Relaxed structures from a DFT study of a Ge vacancy near the interface of pseudomorphic Si on Si0.75Ge0.25(001)

They can include metastable forms and reference structures, such as a clean host or a free molecule. Learned potentials proposed many of the starting structures, and made any amorphous part.

A periodic cell (Ge59Si420, charge +1, net moment 1 μB), relaxed in HSE06:
479
Lattice="12.287 12.287 0 -12.287 12.287 0 0 0 32.6992" pbc="T T T"
Si -0.616 1.874 0.691
Si 3.065 3.063 0.709
Ge -1.848 5.528 0.714
Si 1.846 6.749 0.708
Si -6.767 8.003 0.706
Si 5.519 8.004 0.705
Ge -3.083 9.223 0.712
Ge 9.206 9.224 0.714
Ge 0.636 10.408 0.689
Si -7.978 11.676 0.713
Si 4.31 11.676 0.714
Si -4.298 12.895 0.684
Si 7.99 12.894 0.686
Si -0.614 14.167 0.694
Si 3.066 15.352 0.711
Si -5.546 16.619 0.687
Si 6.742 16.618 0.69
Ge -1.846 17.818 0.715
Si 1.848 19.037 0.709
Ge 0.636 22.694 0.689
Si 2.428 4.899 2.05
Si -6.123 6.172 2.047
Si 6.165 6.172 2.044
Ge 0.015 0.029 2.08
Si -1.214 3.67 2.097
Si -2.446 7.381 2.112
Si 1.242 8.562 2.1
Si -7.385 9.834 2.078
Si 4.903 9.834 2.079
Si -3.738 11.086 2.077
Si 8.553 11.086 2.081
Ge 0.015 12.319 2.078
Si -8.593 13.517 2.07
Si 3.696 13.519 2.071
Ge -4.907 14.758 2.072
Ge 7.381 14.757 2.074
Si -1.211 15.964 2.102
Si 2.43 17.188 2.053
Si -2.441 19.671 2.115
Si 1.245 20.849 2.102
Si 0.609 4.321 3.443
Ge 4.289 5.555 3.418
Si -4.301 6.779 3.424
Si 3.068 9.228 3.449
Si -5.557 10.456 3.443
Si 6.733 10.457 3.445
Si 1.884 12.911 3.45
Si -6.766 14.106 3.442
Si 5.522 14.106 3.444
Ge 4.288 17.844 3.425
Si -4.3 19.068 3.418
Si -3.034 3.062 3.463
Si -0.599 7.973 3.461
Si -9.218 9.229 3.452
Ge -1.886 11.683 3.479
Ge 10.405 11.682 3.487
Si -10.403 12.909 3.451
Si -3.036 15.353 3.46
Si 0.613 16.618 3.453
Si -0.594 20.263 3.466
Ge 1.224 2.465 4.846
Ge -3.67 4.928 4.832
Si 0.006 6.14 4.831
Si 3.645 7.395 4.814
Si -4.928 8.604 4.764
Si 7.367 8.604 4.763
Si -1.215 9.807 4.803
Si -9.793 11.085 4.801
Si 2.492 11.087 4.798
Si -6.143 12.297 4.813
Si 6.149 12.298 4.814
Ge 1.225 14.754 4.846
Ge -7.37 15.954 4.85
Ge -3.669 17.221 4.828
Si 0.016 18.442 4.848
Si 3.645 19.685 4.821
Si -1.203 22.093 4.813
Si -2.476 13.551 4.869
Si 9.818 13.55 4.878
Ge 4.918 15.954 4.853
Si -0.637 1.851 6.25
Si -1.801 5.52 6.225
Si 1.84 6.752 6.189
Ge -6.758 7.967 6.178
Ge 5.533 7.968 6.168
Ge -3.073 9.172 6.169
Ge 0.624 10.473 6.187
Si -7.984 11.736 6.171
Si 4.303 11.736 6.165
Si -4.328 12.944 6.187
Si 7.964 12.945 6.191
Si -0.646 14.138 6.238
Si -5.514 16.59 6.228
Si 6.773 16.586 6.234
Si -1.803 17.814 6.223
Si 1.85 19.062 6.218
Ge -3.065 21.459 6.173
Ge 0.634 22.767 6.202
Si 3.062 3.087 6.254
Si 3.061 15.377 6.255
Si 1.22 8.585 7.535
Si 0.014 0.042 7.62
Si -1.216 3.691 7.61
Si 2.453 4.932 7.581
Si -2.48 7.322 7.573
Ge -7.36 9.892 7.566
Ge 4.932 9.889 7.553
Ge -3.676 11.089 7.575
Ge 8.627 11.09 7.574
Si -0.001 12.328 7.602
Si -8.594 13.535 7.582
Si 3.694 13.535 7.578
Si -4.917 14.759 7.573
Si 7.375 14.758 7.582
Si -1.221 15.981 7.596
Si 2.456 17.223 7.586
Si -6.147 18.405 7.58
Si 6.136 18.402 7.585
Si -2.464 19.61 7.586
Si 1.244 20.905 7.581
Si 4.301 5.512 8.932
Si -4.311 6.716 8.924
Ge -0.63 7.999 8.941
Ge 3.035 9.242 8.941
Si 6.778 10.465 8.949
Si 1.852 12.931 8.937
Si -6.756 14.174 8.93
Si 5.53 14.17 8.932
Si -3.079 15.351 8.94
Si 4.302 17.795 8.944
Si -4.312 19.011 8.925
Si 0.635 4.315 8.967
Ge -9.227 9.293 9.016
Si -5.519 10.462 8.963
Si -1.819 11.683 8.973
Si 10.481 11.697 8.981
Si -10.419 12.945 8.966
Si 9.215 15.355 8.951
Si 0.621 16.602 8.953
Ge -0.616 20.295 8.964
Si 1.285 2.486 10.33
Si -3.727 4.896 10.295
Si 0.016 6.147 10.316
Ge 3.691 7.351 10.343
Ge -4.906 8.589 10.321
Ge 7.393 8.598 10.319
Si 2.401 11.098 10.31
Ge -6.13 12.333 10.328
Ge 6.18 12.325 10.319
Si -2.449 13.528 10.302
Si 9.829 13.522 10.313
Si 1.274 14.772 10.294
Si -7.393 15.977 10.313
Si 4.911 15.977 10.325
Si -3.704 17.18 10.288
Si 0.036 18.43 10.327
Si -1.231 9.857 10.351
Si -9.836 11.18 10.413
Ge 3.697 19.638 10.359
Si -1.213 22.163 10.363
Ge -0.581 1.825 11.686
Si 3.094 3.118 11.741
Ge -1.875 5.566 11.664
Si 1.807 6.77 11.704
Si -6.739 7.967 11.736
Si 5.551 7.961 11.718
Si -3.061 9.244 11.708
Si 9.235 9.263 11.714
Si 0.614 10.448 11.694
Ge 4.263 11.693 11.691
Si -4.26 12.881 11.715
Si 8.032 12.933 11.723
Ge -0.578 14.094 11.674
Si 3.074 15.376 11.694
Si -5.571 16.62 11.673
Si 6.745 16.596 11.688
Ge -1.872 17.864 11.668
Si 1.828 19.031 11.733
Si 0.635 22.751 11.723
Ge -7.964 11.846 11.87
Si -4.698 14.838 12.903
Si 2.435 4.958 13.048
Si 1.246 8.619 13.042
Si 7.386 14.773 13.049
Ge -1.238 3.702 13.101
Si 6.14 6.14 13.083
Si -2.504 7.407 13.065
Ge -7.357 9.829 13.127
Ge 4.932 9.81 13.104
Si -3.666 11.056 13.092
Si 8.63 11.089 13.08
Si 0.019 12.245 13.086
Si -12.233 12.277 13.097
Si 3.645 13.543 13.07
Ge -1.222 15.981 13.07
Si 2.463 17.199 13.071
Si 6.144 18.418 13.086
Si -2.499 19.707 13.065
Si 1.257 20.9 13.054
Si -8.488 13.792 13.334
Si 0.645 4.302 14.435
Si 4.281 5.497 14.403
Si -4.309 6.758 14.443
Ge -0.627 8.02 14.421
Si -1.824 11.654 14.431
Si 10.478 11.677 14.438
Si 1.852 12.856 14.431
Ge 5.527 14.135 14.44
Si 0.651 16.577 14.447
Si 4.296 17.817 14.444
Si -4.311 19.055 14.432
Ge -0.623 20.31 14.426
Si 3.053 9.175 14.456
Si -5.481 10.441 14.477
Si 6.807 10.459 14.462
Si -10.39 12.912 14.467
Si -3.097 15.382 14.495
Si 9.171 15.39 14.454
Si 3.05 21.485 14.476
Si -7.47 15.786 15.555
Ge 1.189 2.442 15.842
Si -3.701 4.93 15.815
Ge 0.01 6.129 15.832
Si 3.691 7.336 15.8
Si -4.9 8.587 15.818
Si 7.38 8.601 15.802
Si -1.238 9.854 15.833
Si 2.457 11.026 15.802
Si -9.83 11.052 15.811
Si -6.125 12.229 15.838
Si 6.137 12.261 15.825
Ge -2.468 13.491 15.827
Ge 9.792 13.517 15.816
Ge 1.246 14.714 15.825
Si 4.915 16.002 15.826
Si -3.724 17.22 15.804
Ge 0.006 18.41 15.833
Si 3.685 19.648 15.813
Si -1.238 22.152 15.83
Si -5.613 16.463 17.015
Si 5.53 7.966 17.14
Si -9.184 15.325 17.136
Si -0.658 1.838 17.226
Si -1.872 5.512 17.191
Si 1.88 6.752 17.191
Si -6.756 7.985 17.16
Si -3.07 9.204 17.176
Si 9.212 9.21 17.168
Si 0.616 10.443 17.169
Si 4.291 11.646 17.161
Si -7.99 11.66 17.158
Si -4.334 12.868 17.198
Si 7.941 12.88 17.2
Si -0.615 14.123 17.215
Si 3.108 15.362 17.196
Si 6.755 16.598 17.174
Si -1.883 17.79 17.186
Si 1.874 19.043 17.202
Si 0.612 22.741 17.172
Si -6.179 18.352 18.43
Si 2.484 4.892 18.506
Si -6.146 6.148 18.527
Si -2.458 7.364 18.532
Si 1.235 8.598 18.523
Si -7.372 9.819 18.52
Si 4.91 9.804 18.512
Si -3.691 11.03 18.539
Si 8.588 11.041 18.533
Si 0.002 12.272 18.54
Si 12.278 12.279 18.541
Si -8.596 13.5 18.514
Si 3.696 13.497 18.523
Si -4.942 14.732 18.497
Si 7.36 14.746 18.528
Si -1.245 15.965 18.542
Si 2.464 17.193 18.544
Si -2.468 19.649 18.518
Si 1.228 20.892 18.524
Si -1.25 3.686 18.552
Si -4.332 18.994 19.821
Si 0.625 4.285 19.862
Si 4.308 5.508 19.861
Si -4.305 6.757 19.882
Si -0.608 7.975 19.873
Si 3.073 9.207 19.876
Si -5.538 10.431 19.882
Si 6.745 10.421 19.874
Si -1.845 11.656 19.883
Si 10.432 11.658 19.883
Si -10.444 12.897 19.873
Si 1.848 12.895 19.878
Si -6.764 14.117 19.873
Si 5.527 14.119 19.884
Si -3.098 15.345 19.866
Si 9.197 15.35 19.892
Si 0.609 16.583 19.881
Si 4.305 17.813 19.889
Si -0.62 20.263 19.869
Si 3.069 21.5 19.878
Si 1.228 2.449 21.225
Si -3.695 4.911 21.234
Si 0.011 6.131 21.218
Si 3.688 7.357 21.215
Si -4.92 8.593 21.237
Si 7.352 8.559 21.198
Si -1.228 9.814 21.231
Si -9.831 11.055 21.227
Si 2.46 11.051 21.229
Si -6.147 12.278 21.228
Si 6.142 12.271 21.227
Si -2.472 13.504 21.221
Si 9.821 13.504 21.232
Si 1.224 14.738 21.227
Si -7.373 15.96 21.225
Si 4.913 15.964 21.234
Si -3.7 17.189 21.215
Si -0.003 18.427 21.228
Si 3.684 19.656 21.232
Si -1.237 22.101 21.226
Si -0.618 1.835 22.575
Si -1.839 5.519 22.571
Si 1.847 6.748 22.573
Si -6.762 7.981 22.586
Si 5.524 7.97 22.573
Si -3.073 9.206 22.582
Si 0.615 10.437 22.578
Si -7.99 11.668 22.58
Si 4.299 11.666 22.581
Si -4.305 12.889 22.581
Si 7.981 12.886 22.581
Si -0.624 14.123 22.571
Si -9.218 15.354 22.577
Si 3.066 15.355 22.58
Si -5.534 16.577 22.578
Si 6.754 16.58 22.586
Si -1.853 17.808 22.568
Si 1.839 19.042 22.581
Si -3.088 21.473 22.56
Si 0.608 22.724 22.574
Si -1.23 3.679 23.928
Si 2.456 4.908 23.929
Si -2.454 7.361 23.927
Si 1.23 8.593 23.926
Si -7.375 9.826 23.932
Si 4.914 9.819 23.924
Si 8.593 11.036 23.92
Si -3.687 11.05 23.933
Si -0.006 12.282 23.926
Si -8.605 13.512 23.929
Si 3.682 13.511 23.929
Si -4.917 14.735 23.929
Si 7.37 14.733 23.931
Si -1.235 15.967 23.924
Si 2.453 17.198 23.93
Si -6.148 18.419 23.929
Si 6.14 18.424 23.935
Si -2.464 19.646 23.925
Si 1.224 20.885 23.93
Si -0.004 24.567 23.927
Si 0.612 4.297 25.28
Si 4.297 5.522 25.281
Si -4.299 6.749 25.28
Si -0.614 7.981 25.279
Si 3.071 9.21 25.278
Si -5.531 10.438 25.283
Si 6.753 10.433 25.279
Si -1.845 11.669 25.283
Si 10.437 11.661 25.274
Si -10.449 12.898 25.279
Si 1.837 12.9 25.278
Si -6.761 14.124 25.28
Si 5.525 14.124 25.28
Si 9.213 15.35 25.279
Si -3.075 15.352 25.28
Si 0.608 16.585 25.278
Si 4.296 17.811 25.282
Si -4.304 19.035 25.28
Si -0.621 20.268 25.277
Si 3.068 21.501 25.28
Si 1.226 2.455 26.632
Si -3.689 4.905 26.632
Si -0.002 6.139 26.633
Si 3.684 7.368 26.628
Si -4.912 8.594 26.63
Si 7.372 8.592 26.63
Si -1.228 9.825 26.632
Si -9.832 11.058 26.63
Si 2.456 11.057 26.627
Si -6.147 12.282 26.633
Si 6.139 12.279 26.629
Si -2.458 13.513 26.636
Si 9.826 13.507 26.63
Si 1.226 14.744 26.631
Si -7.374 15.967 26.631
Si 4.912 15.968 26.63
Si -3.691 17.193 26.633
Si -0.005 18.427 26.632
Si 3.683 19.657 26.629
Si -1.232 22.111 26.631
Si -0.617 1.841 27.983
Si 3.071 3.07 27.983
Si -1.848 5.522 27.983
Si 1.843 6.758 27.982
Si -6.758 7.98 27.976
Si 5.528 7.98 27.978
Si -3.072 9.214 27.984
Si 9.212 9.213 27.983
Si 0.616 10.443 27.981
Si -7.991 11.672 27.985
Si 4.296 11.671 27.983
Si -4.305 12.899 27.984
Si 7.98 12.897 27.981
Si -0.614 14.132 27.987
Si 3.071 15.358 27.983
Si -5.535 16.581 27.985
Si 6.752 16.581 27.984
Si -1.849 17.81 27.983
Si 1.841 19.045 27.98
Si 0.614 22.729 27.98
Si -1.231 3.683 29.341
Si 2.458 4.916 29.332
Si 6.134 6.138 29.333
Si -2.463 7.366 29.33
Si 1.232 8.602 29.333
Si -7.369 9.824 29.326
Si 4.917 9.824 29.326
Si -3.686 11.06 29.337
Si 8.599 11.059 29.335
Si -12.283 12.286 29.331
Si 0.006 12.287 29.332
Si -8.602 13.518 29.338
Si 3.685 13.518 29.337
Si -4.921 14.74 29.339
Si 7.365 14.738 29.337
Si -1.23 15.974 29.343
Si 2.458 17.205 29.332
Si 6.134 18.425 29.331
Si -2.464 19.654 29.33
Si 1.232 20.89 29.332
Si 0.62 4.303 30.686
Si 4.294 5.531 30.694
Si -4.313 6.758 30.678
Si -0.616 7.982 30.672
Si -9.205 9.21 30.683
Si 3.082 9.21 30.684
Si -5.534 10.446 30.683
Si 6.752 10.446 30.683
Si -1.839 11.682 30.682
Si 10.447 11.681 30.68
Si -10.443 12.902 30.688
Si 1.845 12.903 30.69
Si -6.763 14.132 30.698
Si 5.524 14.131 30.698
Si -3.079 15.356 30.689
Si 9.207 15.354 30.688
Si 0.621 16.593 30.687
Si 4.295 17.818 30.694
Si -4.313 19.046 30.679
Si -0.617 20.269 30.672
Si 1.231 2.46 32.041
Si -3.715 4.912 32.024
Si 0.019 6.155 32.031
Si -4.946 8.595 32.027
Si 7.342 8.596 32.029
Si -1.232 9.827 32.005
Si -9.789 11.063 32.025
Si 2.499 11.064 32.026
Si -6.144 12.285 32.044
Si 6.144 12.285 32.045
Si -2.452 13.52 32.047
Si 9.833 13.517 32.045
Si 1.233 14.75 32.042
Si -3.713 17.201 32.025
Si 0.021 18.444 32.032
Si -1.232 22.114 32.005
Si 3.683 7.374 32.054
Si -7.386 15.976 32.051
Si 4.902 15.977 32.051
Si 3.684 19.66 32.054

A periodic cell (Ge59Si420), relaxed in HSE06:
479
Lattice="12.287 12.287 0 -12.287 12.287 0 0 0 32.6992" pbc="T T T"
Si -0.617 1.868 0.698
Ge -1.848 5.525 0.719
Si 1.846 6.746 0.712
Si -6.767 8.002 0.709
Si 5.52 7.999 0.708
Ge -3.081 9.222 0.717
Ge 9.206 9.219 0.718
Ge 0.637 10.405 0.695
Si -7.978 11.674 0.716
Si 4.31 11.672 0.718
Si -4.298 12.893 0.688
Si 7.989 12.889 0.691
Si -0.614 14.166 0.699
Si -9.222 15.346 0.713
Si 3.065 15.351 0.715
Si -5.545 16.615 0.69
Si 6.741 16.617 0.692
Ge -1.846 17.815 0.719
Si 1.846 19.035 0.713
Ge 0.635 22.69 0.695
Si 6.166 6.166 2.049
Ge 0.011 0.021 2.091
Si -1.214 3.665 2.102
Si 2.429 4.894 2.055
Si -6.124 6.17 2.051
Si -2.445 7.378 2.119
Si 1.243 8.557 2.107
Si -7.387 9.832 2.082
Si 4.903 9.828 2.084
Si -3.739 11.084 2.083
Si 8.551 11.079 2.088
Ge 0.013 12.316 2.084
Si -8.594 13.514 2.076
Si 3.693 13.515 2.074
Ge -4.908 14.755 2.079
Ge 7.38 14.753 2.077
Si -1.212 15.961 2.11
Si 2.427 17.186 2.059
Si -2.443 19.665 2.122
Si 1.242 20.845 2.109
Si 0.611 4.314 3.449
Ge 4.292 5.545 3.425
Si -4.303 6.777 3.428
Si -5.559 10.454 3.45
Si 5.52 14.1 3.448
Ge 4.286 17.842 3.43
Si -4.301 19.058 3.428
Si -3.035 3.054 3.468
Si -0.598 7.968 3.47
Si -9.219 9.226 3.458
Si 3.071 9.219 3.458
Si 6.733 10.445 3.454
Ge -1.888 11.68 3.488
Ge 10.401 11.666 3.501
Si -10.404 12.903 3.46
Si 1.882 12.908 3.457
Si -6.767 14.1 3.45
Si -3.037 15.347 3.47
Si 0.611 16.615 3.463
Si -0.597 20.255 3.476
Ge -3.672 4.923 4.834
Si 0.011 6.132 4.84
Si 3.651 7.383 4.824
Si -4.931 8.602 4.771
Si 7.365 8.59 4.776
Si -1.217 9.802 4.812
Si -9.796 11.08 4.812
Si 2.492 11.08 4.803
Si -6.146 12.293 4.824
Si 6.147 12.29 4.817
Ge -3.673 17.212 4.843
Si 3.643 19.683 4.829
Si -1.213 22.075 4.834
Ge 1.226 2.458 4.857
Si -2.481 13.546 4.882
Si 9.815 13.541 4.885
Ge 1.218 14.749 4.857
Ge -7.369 15.946 4.862
Ge 4.913 15.948 4.855
Si 0.011 18.436 4.864
Si -1.803 5.515 6.226
Si 1.851 6.735 6.201
Ge 5.536 7.948 6.188
Ge -6.761 7.968 6.187
Ge -3.079 9.175 6.179
Ge 0.626 10.466 6.194
Si -7.987 11.731 6.184
Si 4.304 11.727 6.17
Si -4.333 12.941 6.204
Si 7.961 12.931 6.198
Si -5.515 16.576 6.248
Si 6.769 16.579 6.235
Si -1.807 17.801 6.242
Si 1.849 19.062 6.229
Ge -3.073 21.425 6.203
Ge 0.63 22.758 6.213
Si -0.639 1.844 6.256
Si 3.065 3.075 6.268
Si -0.652 14.133 6.253
Si 3.058 15.372 6.261
Si 1.228 8.574 7.535
Si 0.011 0.035 7.63
Si -1.22 3.686 7.611
Si 2.465 4.916 7.603
Si -2.482 7.318 7.572
Ge -7.361 9.89 7.583
Ge 4.932 9.878 7.559
Ge -3.682 11.089 7.594
Ge 8.621 11.073 7.583
Si -0.003 12.317 7.611
Si -8.59 13.529 7.603
Si 3.692 13.528 7.581
Si -4.921 14.749 7.602
Si 7.37 14.749 7.582
Si -1.234 15.97 7.622
Si 2.452 17.219 7.594
Si -6.147 18.384 7.61
Si 6.134 18.396 7.586
Si -2.487 19.57 7.63
Si 1.24 20.903 7.6
Si -4.314 6.711 8.923
Ge -0.625 7.99 8.931
Ge 3.039 9.228 8.948
Si 1.854 12.924 8.941
Si 5.528 14.161 8.936
Si 9.208 15.349 8.949
Si 4.3 17.794 8.948
Si 0.63 4.307 8.968
Si 4.314 5.478 8.972
Ge -9.231 9.303 9.037
Si 6.777 10.442 8.961
Si -5.528 10.47 8.988
Si -1.818 11.684 8.986
Si 10.475 11.685 8.986
Si -10.424 12.94 8.977
Si -6.758 14.161 8.966
Si -3.085 15.334 8.978
Si 0.62 16.595 8.961
Si -4.326 18.935 8.998
Ge -0.623 20.279 8.977
Si 1.267 2.481 10.334
Si -3.73 4.891 10.293
Si 0.012 6.142 10.31
Ge -4.903 8.583 10.32
Ge 7.387 8.568 10.333
Si -1.218 9.846 10.338
Si 2.405 11.088 10.312
Ge 6.176 12.311 10.322
Si -2.457 13.509 10.333
Si 9.815 13.514 10.311
Si 1.276 14.764 10.3
Si 4.911 15.973 10.327
Si 0.02 18.414 10.342
Ge 3.693 7.335 10.351
Si -9.827 11.197 10.446
Ge -6.111 12.335 10.38
Si -7.378 15.949 10.383
Si -3.773 17.084 10.406
Ge 3.693 19.638 10.365
Si -1.219 22.151 10.37
Ge -0.601 1.818 11.68
Si 3.058 3.121 11.747
Ge -1.875 5.553 11.66
Si 1.794 6.775 11.7
Si 5.556 7.909 11.736
Si -6.741 7.981 11.738
Si -3.035 9.212 11.689
Si 9.229 9.246 11.722
Si 0.616 10.447 11.693
Ge 4.266 11.672 11.697
Si 8.024 12.926 11.725
Ge -0.572 14.096 11.678
Si 3.077 15.37 11.695
Si 6.743 16.599 11.688
Ge -1.884 17.831 11.684
Si 1.822 19.025 11.736
Si 0.629 22.749 11.726
Si -4.235 12.889 11.765
Ge -7.968 11.906 11.921
Si -5.586 16.401 11.87
Si 2.414 4.97 13.045
Si 1.243 8.621 13.041
Si 7.382 14.773 13.047
Ge -1.244 3.695 13.099
Si -6.143 6.141 13.083
Si -2.494 7.392 13.058
Ge 4.934 9.779 13.107
Ge -7.345 9.856 13.125
Si -3.625 11.021 13.052
Si 8.617 11.078 13.08
Si 0.026 12.245 13.084
Si -12.265 12.273 13.092
Si 3.65 13.533 13.068
Ge -1.234 15.959 13.098
Si 2.465 17.195 13.076
Si -6.154 18.352 13.099
Si -2.508 19.686 13.071
Si 1.258 20.9 13.055
Si -4.977 14.483 13.333
Si -8.537 13.876 13.42
Si 0.632 4.306 14.435
Si 4.249 5.504 14.413
Si -4.309 6.777 14.434
Ge -0.626 8.02 14.419
Si -5.44 10.473 14.444
Si -1.814 11.653 14.429
Si 10.458 11.675 14.436
Si 1.858 12.856 14.431
Ge 5.527 14.135 14.44
Si 0.649 16.573 14.44
Si 4.298 17.824 14.44
Si -4.32 19.026 14.439
Ge -0.626 20.307 14.422
Si 3.048 9.174 14.459
Si 6.801 10.446 14.464
Si -10.444 12.929 14.455
Si -3.103 15.333 14.47
Si 9.163 15.397 14.452
Si 3.057 21.503 14.466
Si -5.973 12.489 15.537
Si -7.574 15.739 15.495
Si -3.702 4.946 15.809
Ge 0.007 6.134 15.832
Si 3.68 7.34 15.805
Si -4.893 8.617 15.805
Si 7.384 8.587 15.799
Si -1.229 9.858 15.827
Si 2.459 11.029 15.801
Si -9.806 11.091 15.784
Si 6.133 12.256 15.822
Ge -2.402 13.509 15.837
Ge 9.776 13.52 15.813
Ge 1.269 14.723 15.821
Si 4.923 16.011 15.822
Si -3.731 17.173 15.789
Ge 0.002 18.407 15.828
Si 3.687 19.663 15.803
Si -1.228 22.158 15.823
Ge 1.154 2.448 15.851
Si -7.884 11.806 16.977
Si -5.657 16.436 16.96
Si 3.061 3.074 17.14
Si -6.749 8.014 17.138
Si 5.529 7.965 17.137
Si -4.3 12.889 17.144
Si -0.684 1.846 17.23
Si -1.875 5.52 17.188
Si 1.87 6.766 17.197
Si -3.062 9.21 17.168
Si 0.619 10.449 17.169
Si 4.29 11.647 17.161
Si 7.932 12.883 17.199
Si -0.572 14.13 17.226
Si 3.122 15.37 17.194
Si 6.758 16.614 17.169
Si -1.896 17.781 17.172
Si 1.874 19.052 17.191
Si -3.069 21.498 17.161
Si 0.635 22.76 17.155
Si -7.337 9.921 18.411
Si -6.187 18.331 18.4
Si 2.464 4.911 18.514
Si -6.145 6.172 18.514
Si -2.458 7.373 18.528
Si 1.233 8.609 18.527
Si 4.913 9.804 18.509
Si -3.691 11.048 18.505
Si 8.589 11.043 18.526
Si 0.019 12.277 18.545
Si 12.279 12.286 18.53
Si -8.581 13.522 18.463
Si 3.701 13.503 18.522
Si -4.94 14.735 18.459
Si 7.357 14.756 18.523
Si -1.235 15.971 18.536
Si 2.469 17.205 18.536
Si -2.465 19.646 18.506
Si 1.237 20.909 18.506
Si -1.261 3.695 18.554
Si -9.184 9.272 19.808
Si -5.534 10.454 19.849
Si -10.426 12.905 19.839
Si -6.759 14.128 19.844
Si -3.101 15.352 19.843
Si -4.339 18.99 19.799
Si 0.614 4.298 19.864
Si 4.306 5.515 19.852
Si -4.306 6.769 19.875
Si -0.611 7.985 19.872
Si 3.075 9.213 19.875
Si 6.747 10.425 19.869
Si -1.849 11.671 19.863
Si 10.435 11.662 19.874
Si 1.859 12.9 19.883
Si 5.529 14.128 19.881
Si 9.191 15.359 19.893
Si 0.615 16.594 19.875
Si 4.31 17.831 19.875
Si -0.613 20.272 19.854
Si 1.238 2.454 21.205
Si -3.7 4.922 21.231
Si 0.004 6.141 21.22
Si 3.69 7.361 21.211
Si -4.924 8.613 21.215
Si 7.351 8.556 21.184
Si -1.234 9.83 21.219
Si -9.823 11.07 21.203
Si 2.467 11.056 21.231
Si -6.146 12.293 21.207
Si 6.146 12.277 21.222
Si -2.475 13.515 21.205
Si 9.824 13.509 21.225
Si 1.228 14.747 21.222
Si -7.369 15.965 21.209
Si 4.914 15.979 21.225
Si -3.697 17.194 21.199
Si 0.004 18.44 21.217
Si 3.699 19.701 21.187
Si -1.236 22.105 21.216
Si -3.088 21.474 22.548
Si -0.609 1.839 22.561
Si 3.074 3.072 22.564
Si -1.844 5.528 22.57
Si 1.847 6.754 22.569
Si -6.76 7.997 22.569
Si 5.525 7.975 22.568
Si -3.077 9.219 22.57
Si 0.612 10.445 22.57
Si -7.986 11.679 22.564
Si 4.305 11.672 22.581
Si -4.307 12.898 22.567
Si 7.985 12.89 22.577
Si -0.626 14.132 22.56
Si 3.069 15.367 22.573
Si -5.531 16.582 22.565
Si 6.752 16.589 22.583
Si -1.85 17.816 22.554
Si 1.854 19.07 22.551
Si 0.616 22.731 22.556
Si -1.227 3.682 23.918
Si 2.458 4.912 23.921
Si -6.149 6.15 23.924
Si -2.46 7.373 23.92
Si 1.228 8.6 23.92
Si -7.374 9.838 23.921
Si 4.917 9.823 23.922
Si 8.595 11.037 23.913
Si -3.689 11.061 23.925
Si -0.007 12.291 23.918
Si -8.602 13.518 23.919
Si 3.685 13.521 23.924
Si -4.916 14.742 23.92
Si 7.371 14.739 23.925
Si -1.234 15.976 23.913
Si 2.459 17.22 23.911
Si -6.146 18.423 23.922
Si -2.463 19.65 23.916
Si 1.229 20.896 23.917
Si 0 24.571 23.915
Si 0.613 4.3 25.273
Si 4.299 5.526 25.275
Si -4.301 6.758 25.274
Si -0.616 7.987 25.273
Si -9.216 9.222 25.273
Si 3.071 9.216 25.272
Si -5.531 10.445 25.277
Si 6.757 10.436 25.276
Si -1.845 11.675 25.276
Si 10.441 11.663 25.265
Si -10.446 12.903 25.271
Si 1.838 12.907 25.271
Si -6.76 14.129 25.273
Si 5.527 14.129 25.277
Si -3.073 15.357 25.272
Si 9.216 15.353 25.273
Si 0.613 16.598 25.262
Si 4.297 17.822 25.275
Si -4.302 19.038 25.274
Si -0.617 20.274 25.266
Si 1.227 2.458 26.627
Si -3.689 4.91 26.625
Si -0.003 6.143 26.627
Si 3.684 7.371 26.623
Si -4.914 8.601 26.627
Si 7.373 8.595 26.627
Si -1.228 9.831 26.627
Si -9.83 11.063 26.626
Si 2.456 11.062 26.622
Si -6.146 12.288 26.629
Si 6.141 12.283 26.626
Si -2.457 13.519 26.631
Si 9.828 13.508 26.624
Si 1.228 14.755 26.621
Si -7.374 15.97 26.627
Si 4.913 15.975 26.625
Si -3.69 17.196 26.628
Si -0.003 18.434 26.624
Si 3.683 19.665 26.624
Si -1.229 22.114 26.624
Si -0.616 1.842 27.98
Si 3.071 3.072 27.98
Si -1.847 5.524 27.979
Si 1.842 6.759 27.978
Si -6.758 7.985 27.975
Si 5.528 7.981 27.975
Si -3.072 9.218 27.981
Si 9.215 9.215 27.98
Si 0.617 10.446 27.977
Si -7.989 11.675 27.983
Si 4.296 11.674 27.981
Si -4.304 12.903 27.981
Si 7.982 12.899 27.979
Si -0.611 14.138 27.98
Si 3.072 15.363 27.978
Si -5.534 16.583 27.982
Si 6.754 16.584 27.98
Si -1.846 17.813 27.978
Si 1.842 19.049 27.977
Si 0.615 22.732 27.976
Si -1.232 3.684 29.339
Si 2.457 4.917 29.331
Si 6.134 6.139 29.332
Si -2.463 7.369 29.328
Si 1.232 8.604 29.331
Si -7.369 9.827 29.326
Si 4.916 9.825 29.325
Si -3.686 11.063 29.336
Si 8.599 11.059 29.334
Si -12.284 12.287 29.33
Si 0.007 12.292 29.329
Si -8.602 13.519 29.337
Si 3.685 13.521 29.335
Si -4.921 14.741 29.338
Si 7.366 14.74 29.335
Si -1.228 15.976 29.34
Si 2.459 17.208 29.33
Si 6.135 18.428 29.33
Si -2.463 19.655 29.328
Si 1.231 20.892 29.331
Si 0.619 4.302 30.687
Si 4.293 5.53 30.695
Si -4.312 6.759 30.679
Si -0.616 7.982 30.673
Si -9.205 9.21 30.684
Si 3.082 9.21 30.684
Si -5.533 10.447 30.684
Si 6.752 10.444 30.683
Si -1.837 11.684 30.681
Si 10.447 11.679 30.681
Si -10.444 12.901 30.689
Si 1.846 12.904 30.69
Si -6.763 14.131 30.698
Si 5.524 14.131 30.698
Si -3.077 15.356 30.688
Si 9.207 15.353 30.689
Si 0.622 16.594 30.687
Si 4.295 17.819 30.694
Si -4.312 19.045 30.679
Si -0.616 20.269 30.673
Si 1.229 2.458 32.044
Si -3.715 4.912 32.026
Si 0.019 6.154 32.033
Si -4.945 8.595 32.03
Si 7.342 8.594 32.03
Si -1.231 9.827 32.008
Si -9.791 11.062 32.028
Si 2.498 11.062 32.028
Si -6.144 12.285 32.047
Si 6.143 12.283 32.047
Si -2.451 13.52 32.05
Si 9.832 13.515 32.048
Si 1.232 14.75 32.044
Si -3.713 17.2 32.026
Si 0.021 18.443 32.034
Si -1.232 22.112 32.008
Si 3.683 7.372 32.056
Si -7.386 15.975 32.053
Si 4.901 15.976 32.053
Si 3.683 19.66 32.056
